formula	case	method	remark	initial-state indium 1s core-electron binding energy minus its mean value in the film without defects [eV]	In 1s binding energy shift in the initial-state approximation, relative to the same atom without the defect [eV]
amorphous InGaZnO4 quenched at 270 K/ps	In atom (bonded to 5 O; 2.98 Å from the defect) at interstitial H (charge -1; as a hydroxyl; nearest metals In at 2.6 Å, In at 2.7 Å, Ga at 2.8 Å, In at 2.8 Å and In at 3.0 Å)	r2SCAN	not checked against measurements; a learned potential made the glass; metals trap two of the electrons, and in HSE06 such forms are almost never as stable as charge +1; includes a lasting rearrangement of the glass; without the cell's charged background, about 0.2 eV higher per unit of positive charge; with the core hole its sign may differ	0.43	0.15
amorphous mixed oxide of indium, gallium and zinc in the atomic proportions 2:2:1	In atom (bonded to 6 O; to 5 O without the defect; 3.72 Å from the defect) at interstitial H (charge -1; as H on metal; nearest metals Ga at 1.6 Å, In at 2.7 Å, Zn at 2.8 Å, In at 3.1 Å and Ga at 3.5 Å)	r2SCAN	not checked against measurements; a learned potential made the glass; usually not the lowest form at this charge; includes a lasting rearrangement of the glass; without the cell's charged background, about 0.2 eV higher per unit of positive charge; with the core hole its sign may differ	0.21	-0.50
amorphous mixed oxide of indium, gallium and zinc in the atomic proportions 4:1:1	In atom (bonded to 5 O; 3.93 Å from the defect) at interstitial H (charge -1; as H on metal; nearest metals Zn at 1.7 Å, In at 2.1 Å, Ga at 2.2 Å, In at 3.2 Å and In at 3.7 Å)	r2SCAN	not checked against measurements; a learned potential made the glass; usually not the lowest form at this charge; includes a lasting rearrangement of the glass; without the cell's charged background, about 0.2 eV higher per unit of positive charge; with the core hole its sign may differ	-0.06	0.17
amorphous mixed oxide of indium, gallium and zinc in the atomic proportions 2:1:1	In atom (bonded to 5 O; 3.89 Å from the defect) at an O vacancy (charge +2; the missing O was bonded to 1 In, 1 Ga and 2 Zn; nearest metals Zn at 1.9 Å, Ga at 2.0 Å, In at 2.0 Å, Zn at 2.7 Å and Zn at 3.7 Å)	r2SCAN	not checked against measurements; a learned potential made the glass; includes a lasting rearrangement of the glass; without the cell's charged background, about 0.2 eV higher per unit of positive charge; with the core hole its sign may differ	0.11	0.52